Crystal, Space group, Case, Method, Remark, Result
amorphous Si3N4 with 4.3 NH2 and 4.3 NH per nm², -, "reaction [C2H3O2]* + Ru(tmm)(CO)3 → [C2H3O2]Ru(tmm)(CO)2* + CO (Ru(tmm)(CO)3 = tricarbonyl(trimethylenemethane)ruthenium) at a full inhibitor layer of acetic acid (bound by AcOH + NH2* → C2H3O2* + NH3; 4.3 per nm²), less one molecule per cell,, 1.16 nm² cell", ωB97M-V//r2SCAN+rVV10, not checked against measurements; an unconfirmed saddle; its edge-sharing tetrahedra may be unusually reactive; one patch of a glass that a learned potential made; the slab has a lower form, apparent barrier (transition state vs. separated reactants) 0.88 eV; barrier height measured from the adsorbed state 1.61 eV
entrance-channel complex of the gas-phase HF + c-(NHSiH2NHSiH2) → NH2SiH2NHSiH2F reaction, -, singlet; second reactant: a molecular model of a silazane ring of two Si; surface modeled: silicon nitride, ωB97X-D3(BJ), -, silicon–fluorine distance for the bond that the reaction forms 3.57 Å; Mayer bond order (MBO) of the Si–F bond created during the reaction 0.03
free-standing brookite TiO2 nanosheet with (100) faces and 6 cation layers, -, "indexing cell 9.2 Å × 5.4 Å × 5.1 Å, O-to-NH substitution density of 1 per 28 Å² per side", LDA on r2SCAN+rVV10 geometries, not checked against measurements; sensitive to the arrangement of H, abs(E_vac(top face) − E_vac(bottom face)) 0.01 eV
"AsH3/monoclinic ZrO2(-111) adsorption system, bare surface", -, associative (non-dissociative) adsorption at 0.75 nm⁻², HSE06-D3//r2SCAN+rVV10, not checked against measurements, Ead (negative values indicate attraction to the surface) -0.73 eV
silicon (100) surface in the 2×1 reconstruction with one hydrogen atom bonded to each dimer atom, -, "C atom (in C5H3F6O2; bonded to 2 C and O) of reacted hexafluoroacetylacetone (enol) (turned into C5H3F6O2 (with H from the slab, on Si)), surface concentration Γ = 0.85 nm⁻²", r2SCAN on r2SCAN+rVV10 geometries, other products may be lower, "initial-state Bader charge of C (no core hole) 0.44 e; final-state partial charge on C from Bader analysis, including the charge of the core hole -0.53 e; adsorbate Bader electron gain in the core-hole state (overstates charge transfer) 0.10"
"hydroxylated monoclinic HfO2(-111), with 2.3 terminal OH and 2.3 bridging OH per nm²", -, "surface O atom (bonded to 3 Hf, and to Hf of the adsorbate; 1.3 Å below the adsorbate-free surface's top heavy atom) beside the adsorbed product of the step O-H* + Hf(NEtMe)4 → O-Hf(NEtMe)3* + HNEtMe, coverage 0.76 per nm²", HSE06 ΔSCF on r2SCAN+rVV10 geometries, "its lab check passed, but had no case like this; the product may have lower forms", O 1s core-electron binding energy (CEBE) from the adsorbate-free substrate's vacuum level on a scale anchored to one measured line 535.14 eV; ΔEB(O 1s) relative to the substrate line -0.06 eV
gaseous GeCl2(NMe2)2⁺, -, "doublet, cation of: dichlorobis(dimethylamino)germane", ωB97X-D3(BJ), -, θ_N-Ge-N 108 °
SnH3 + NCO dissociation channel of the isolated SnH3(NCO) molecule, -, -, PBE0-D3(BJ)//ωB97X-D3(BJ), not checked against measurements, bond dissociation energy at 0 K 3.83 eV
ScSi, Cmcm, Sc on Si's site paired with one Si vacancy, RPBE, the same calculation in r2SCAN missed its lab check on diffusion in compounds, "defect formation energy (effective), E_f^eff, for the on-stoichiometry crystal at 300 °C 4.70 eV"
polar orthorhombic (Pca21) HfO2 with Cr on 12.5% of the cation sites and compensating vacancies on 3.12% of the O sites, -, "stress-free, one quasi-random Hf28Cr4O62 cell", HSE06, not checked against measurements, calculated band gap (counting any defect levels) 3.9 eV
"conversion of surface-bound cyclo[CH2CH2CHCHCH2CHCHCH] to cyclo[CH2CHCHCHCH2CHCHCH] by O adatoms, with OH* as co-product, on Rh(111)", -, -, rev-vdW-DF2, "this method missed its lab check; a lower path, on which other bonds change too, may exist", "ETS − EIS, with the reactants adsorbed separately as the initial state 1.20 eV"
clean (0001) surface of ruthenium, -, "bis(ethylcyclopentadienyl)ruthenium adsorbed on a full inhibitor layer of benzaldehyde (bound by benzaldehyde → C7H5O* + ½ H2; 2.5 per nm²), in-plane cell area 1.57 nm²", transition-state theory on rev-vdW-DF2//r2SCAN+rVV10, not checked against measurements; with estimated vibrations, "Ea(molecular desorption, 250 °C) in the Arrhenius rate law 0.78 eV; decadic logarithm of the molecular desorption rate constant in s⁻¹ at 150 °C 8.9; decadic logarithm of the molecular desorption rate constant in s⁻¹ at 250 °C 10.7; decadic logarithm of the molecular desorption rate constant in s⁻¹ at 350 °C 11.9"
antipolar orthorhombic (Pbca) HfO2 with uncompensated vacancies on 1.56% of the O sites, -, "clamped to the polar phase's (111) plane at 0% biaxial strain, in its own lowest orientation, Hf32O63 cell", LDA, not checked against measurements, pseudocubic short-axis length 4.958 Å; intermediate edge length of the pseudocubic cell 4.991 Å; long-axis lattice parameter of the pseudocubic cell 5.179 Å
dehydrated amorphous SiO2 surface exposing strained silicon atoms and bearing 1.4 free OH groups per square nanometer, -, "C atom (in C4H10O3P; bonded to 3 H and C) of reacted BuPO3H2 (split into C4H10O3P (on Si) and H (on O)), surface concentration Γ = 0.69 nm⁻²", r2SCAN ΔSCF on r2SCAN+rVV10 geometries, "not checked against measurements; one small patch, and a learned potential made the glass; the surface is metastable, as it has a lower form; other products may be lower", core-level C 1s binding-energy shift (relative to C bonded to 3 H and C in gaseous BuPO3H2) -0.21 eV; initial-state part of the C 1s shift (relative to C bonded to 3 H and C in gaseous BuPO3H2) 0.36 eV; final-state (screening) part of the C 1s shift (relative to C bonded to 3 H and C in gaseous BuPO3H2) -0.57 eV
gas-phase ion-pair formation e⁻ + SbEt → Sb⁻ + C2H5⁺ + e⁻, -, -, PBE0-D3(BJ)//ωB97X-D3(BJ), not checked against measurements, thermochemical threshold at 0 K 9.04 eV
formation of adsorbed carbon and boron atoms from BC adsorbed on Ir(211), -, -, RPBE//rev-vdW-DF2, -, activation energy from the adsorbed reactant 0.71 eV
CH3CNCH3* → CH3NCCH2* + H* on Al/Sc-terminated Al3Sc(111), -, -, rev-vdW-DF2, -, "length of the breaking C-H bond in the transition state 1.57 Å; transition-state imaginary-mode wavenumber with immobile slab atoms, sign dropped 1069 cm^-1; net Bader charge of the adsorbate at the transition state -1.94 e; zero-point energy correction to the forward activation energy -0.16 eV"
clean (110) surface of tungsten, -, "reaction MoCl5 → MoCl4* + Cl* at a full inhibitor layer of butanethiol (bound by BuSH → C4H9* + S* + ½ H2; 2.7 per nm²), surface cell area 1.48 nm², p = 10 Pa", transition-state theory on r2SCAN+rVV10, "not checked against measurements; the inhibitors move aside, over an unknown barrier; the product can fall back, so it assumes a further step that takes 1 s; with estimated vibrations", "base-10 logarithm of the per-site net rate in s⁻¹ at 250 °C, assuming no competing reactions 0.8; base-10 logarithm of the per-site net rate in s⁻¹ at 400 °C, assuming no competing reactions 0.8; base-10 logarithm of the per-site net rate in s⁻¹ at 550 °C, assuming no competing reactions 0.9"
amorphous InGaZnO4 of low density (5.24 g/cm³), -, "In atom (bonded to 5 O; 3.24 Å from the defect) at interstitial H (charge -1; as H on metal; nearest metals Zn at 1.8 Å, In at 1.9 Å, Zn at 2.7 Å, Ga at 2.7 Å and In at 2.8 Å)", r2SCAN, "not checked against measurements; a learned potential made the glass; usually not the lowest form at this charge; includes a lasting rearrangement of the glass; without the cell's charged background, about 0.2 eV higher per unit of positive charge; with the core hole its sign may differ", "In 1s BE shift (initial state only) vs. mean In BE of the defect-free film -0.39 eV; In 1s binding energy shift without final-state effects, relative to the same atom in the absence of the defect 0.13 eV"
dissociative electron attachment to gas-phase ZrCl(OH) yielding Cl⁻ and Zr(OH), -, -, r2SCAN-D4//ωB97X-D3(BJ), not checked against measurements; a ground state's spin is unsure, thermochemical threshold at 0 K 1.85 eV
silylation channel of the gas-phase MoI4 + SiH4 reaction leading to Mo(SiH3)I3 + HI, -, -, r2SCAN-D4//ωB97X-D3(BJ), not checked against measurements, enthalpic barrier at 298 K from infinitely separated reactants along the triplet reaction path 133.1 kJ/mol
"fluorinated α-Al2O3(0001), with 15.3 bridging F per nm²", -, "etch step *AlF3 + HF(g) → *AlF3-F + H (on 1 O) (HF splitting its H-F bond), 1.37 nm² cell", HSE06-D3(BJ)//r2SCAN+rVV10, -, "calculated thin-slab energy gap before the reaction step, taking surface states into account 8.68 eV; slab HOMO energy vs. vacuum before the reaction step -10.2 eV; vacuum-aligned LUMO level of the starting slab -1.52 eV; calculated electronic gap of the thin slab model at the TS geometry, counting surface states 8.06 eV"
"free-standing Hf0.5Zr0.5O2 slab (parent phase: non-polar orthorhombic Pbcn, orientation: (010), cation layers: 4)", -, "pristine surface, alternating planes of hafnium and zirconium, indexed using lattice parameters 4.9, 5.7 and 5.2 Å", r2SCAN+rVV10, not checked against measurements, mean d(M–O_2c) on the lower-E_vac face 2.02 Å; average QTAIM atomic charge of O coordinated to 2 cations at the surface with the lower vacuum level -1.28 e; mean d(M–O_3c) on the lower-E_vac face 2.08 Å; average QTAIM atomic charge of O coordinated to 3 cations at the surface with the lower vacuum level -1.32 e
gaseous ZrCp2Cl2⁻, -, "doublet, anion of: dichlorobis(cyclopentadienyl)zirconium", ωB97X-D3(BJ), -, zero-point vibrational energy 4.662 eV
formation of SiHN(C(CH3)(NCH(CH3)2))(CH(CH3)2)* and H* from SiH2N(C(CH3)(NCH(CH3)2))(CH(CH3)2)* on the NiSi(111) surface terminated by Ni and Si atoms, -, -, harmonic transition-state theory on r2SCAN+rVV10//rev-vdW-DF2, the same calculation in rev-vdW-DF2 missed its lab check on barriers; the surface itself rearranges, "log10 k_fwd (s⁻¹) at 200 °C 12.5; log10 k_fwd (s⁻¹) at 300 °C 12.4; log10 k_fwd (s⁻¹) at 400 °C 12.4; common logarithm of the rate constant of the back reaction in s⁻¹ per site, at 300 °C and unit coverages 5.6"
Si-terminated fluorite CoSi2(111) / about 10 Å of melt-quenched TaN / Si-terminated fluorite CoSi2(111) junction, -, "lowest total energy of 3 small trial structures, bottom layer first, close-packed directions parallel, both leads aligned with one another", PBEsol + Landauer transport, the same calculation in r2SCAN missed its lab check on sharp joins of pure metals; a learned potential made the glass, resistance-area product 4.31 fΩ m²; mean electron reflectance 78.2 %; area-normalized Landauer conductance 0.1814 ×10¹⁵ S/m²
an O vacancy near the interface of amorphous HfO2 on monolayer MoS2, -, "3.1 Å into the amorphous HfO2 from interface 1, at a site bonded to 3 Hf", HSE06+D3(BJ), one site in one model; shallow levels aren't counted; a lower structure may be missing, energetically favored charge state across the whole bandgap of monolayer (ML) MoS2 2 e
CaH2⁻(g) → CaH(g) + H⁻(g), -, -, ωB97M-V//ωB97X-D3(BJ), not checked against measurements, energy of dissociation at 0 K 2.36 eV
gas-phase electron-impact dissociative ionization e + OsOF2 → OsF2⁺ + O + 2e, -, -, r2SCAN-D4//ωB97X-D3(BJ), not checked against measurements, thermochemical threshold at 0 K 15.64 eV
non-crystalline In-Zn oxide of metal composition In:Zn = 1:3, -, "O atom (bonded to 1 In and 3 Zn; to 4 Zn without the defect; 2.44 Å from the defect) at interstitial H (charge -1; as H on metal; nearest metals Zn at 1.6 Å, Zn at 1.8 Å, Zn at 1.8 Å, Zn at 2.5 Å and Zn at 3.3 Å)", LAK on r2SCAN geometries, such values missed their lab check; a learned potential made the glass; usually not the lowest form at this charge, ¹⁷O quadrupolar coupling constant C_Q 4.38 MHz
pristine molybdenum (110) substrate, -, "Si atom (in C3H9Si; bonded to 3 C, and to 3 Mo of the surface) of reacted SiMe3Cl (split into C3H9Si (on Mo) and Cl (on Mo)), surface concentration Γ = 0.89 nm⁻²", RPBE ΔSCF on r2SCAN+rVV10 geometries, not checked against measurements; other products may be lower, "Si 2p3/2 core-level shift (CLS) referenced to Si with 3 C and one Cl as neighbors in the free chlorotrimethylsilane molecule, with the adsorbate-free substrate's work function added -2.51 eV"
an adlayer of atomic Br on Hf/N-terminated HfN(100), -, 1.03 nm² cell, RPBE//rev-vdW-DF2, "not checked against measurements; the surface itself rearranges; at best metastable in rev-vdW-DF2; a forced packing, past saturation; the program warned about an electronic state", "E_form per adsorbate (mean, 10.7 nm⁻², Br2(g) reference) -1.27 eV"